Calculated properties

compound & space group & case & theory & E$_{form}$ of a 5 nm particle from MLFF-relaxed slabs not re-relaxed in DFT [eV atom⁻¹] \\
\hline
Ba$_3$Ti$_2$O$_5$Br$_2$ & I4/mmm & - & r2SCAN+rVV10, with faces that a learned potential relaxed and DFT didn't & -2.946 \\
C14 Laves phase MgZn$_2$ & - & face: (0 0 1) & r2SCAN, with faces that a learned potential relaxed and DFT didn't & -0.040 \\
CaSb$_2$O$_4$ & P4$_2$/mbc & - & r2SCAN, with faces that a learned potential relaxed and DFT didn't & -1.889 \\
Sr$_3$IrO$_6$ & R-3 & - & r2SCAN+rVV10, with faces that a learned potential relaxed and DFT didn't & -2.183 \\
CaFe4Ga2 & P42/mnm & - & r2SCAN, with faces that a learned potential relaxed and DFT didn't & 0.127 \\
RbY$_3$(CN$_2$)$_5$ & P2$_1$/m & - & r2SCAN, with faces that a learned potential relaxed and DFT didn't & -0.806 \\
La3Fe5O12 & Ia-3d & - & r2SCAN+U, with faces that a learned potential relaxed and DFT didn't & -2.397 \\
wurtzite ZnSe & P6$_3$mc & - & r2SCAN+rVV10, with faces that a learned potential relaxed and DFT didn't & -0.715 \\
LiFe$_4$B$_4$ & P4$_2$/n & - & r2SCAN, with faces that a learned potential relaxed and DFT didn't & 0.072 \\
K5TeSe2 & I4/m & - & r2SCAN, with faces that a learned potential relaxed and DFT didn't & -1.134 \\
Sc3C2Cl & P63/mmc & - & r2SCAN, with faces that a learned potential relaxed and DFT didn't & -1.036 \\
LiCu4Sb & F-43m & face: (1 0 0) & PBEsol, with faces that a learned potential relaxed and DFT didn't & 0.019 \\
Cu$_{10}$Al$_6$TiTe$_{16}$ & I-43m & - & r2SCAN+rVV10, with faces that a learned potential relaxed and DFT didn't & -0.267 \\
NaNi3O6 & C2/m & - & r2SCAN+U, with faces that a learned potential relaxed and DFT didn't & -0.950 \\
Sr$_3$GaN$_3$ & P6$_3$/m & - & r2SCAN, with faces that a learned potential relaxed and DFT didn't & -0.662 \\
In$_2$GaO$_4$(OH) & Pmn2$_1$ & - & r2SCAN, with faces that a learned potential relaxed and DFT didn't & -1.654 \\